[DFT (LDA)] beta-InSe in P63/mmc, sheet, 2 layers: electron effective mass m* = 0.14 m₀
[DFT-PBEsol] ZrN in P63/mmc, neutral N interstitial, 36-atom cell: DOS within ~0.4 eV of EF = 0.253 states/eV per atom